PBEsol ΔSCF on r2SCAN+rVV10 geometries run on bare α-Al2O3(0001), C atom (in CH3; bonded to 3 H, and to Al of the surface) of reacted SiMe3F (split into C2H6FSi (on Al and O) and CH3 (on Al)), coverage 0.73 per nm² (remark: not checked against measurements; other products may be lower) finished: core-level C 1s binding-energy shift (relative to C bonded to 3 H and Si in gaseous SiMe3F) = -1.84 eV
PBEsol ΔSCF on r2SCAN+rVV10 geometries run on low-cristobalite SiO2 (101) facet terminated by single silanols at 4.9/nm², C atom (in C4H12NSi; bonded to 3 H and C; one of 2 alike) of the adsorbed product of the step O-H* + SiH2(NEt2)2 → O-SiH2(NEt2)* + HNEt2, adsorbate coverage of 0.61 per nm² (remark: not checked against measurements; the product may have lower forms) finished: core-level C 1s binding-energy shift (relative to C bonded to 3 H and C in gaseous SiH2(NEt2)2) = 0.13 eV
PBEsol ΔSCF on r2SCAN+rVV10 geometries run on clean Ir(111), C atom (in C14H17Ru; bonded to H, 2 C and Ru, and to Ir of the surface) of the adsorbed product of the step Ru(EtCp)2 → C14H17Ru* + H* (Ru(EtCp)2 dissociates at a C-H bond of an ethyl's CH3), adsorbate coverage of 0.98 per nm² (remark: not checked against measurements; the product may have lower forms) finished: core-level C 1s binding-energy shift (relative to C bonded to H, 2 C and Ru in gaseous Ru(EtCp)2, 1.43, 1.43 and 2.18 Å from its heavy neighbours, after adding the adsorbate-free surface's work function) = 0.38 eV
r2SCAN ΔSCF on r2SCAN+rVV10 geometries run on (110) surface of molybdenum with a 2×1 superstructure of oxygen in threefold hollows at half-monolayer coverage, C atom (bonded to O and Ru, and to 3 Mo of the surface) of intact adsorbed tricarbonyl(2,3-dimethylbutadiene)ruthenium, adsorbate coverage of 0.89 per nm² (remark: not checked against measurements; at best metastable, as a reacted form is lower) finished: core-level C 1s binding-energy shift (relative to C bonded to O and Ru in gaseous Ru(dmbd)(CO)3, after adding the adsorbate-free surface's work function) = -3.32 eV, initial-state part of the C 1s shift (relative to C bonded to O and Ru in gaseous Ru(dmbd)(CO)3, after adding the adsorbate-free surface's work function) = 0.21 eV, final-state (screening) part of the C 1s shift (relative to C bonded to O and Ru in gaseous Ru(dmbd)(CO)3, after adding the adsorbate-free surface's work function) = -3.53 eV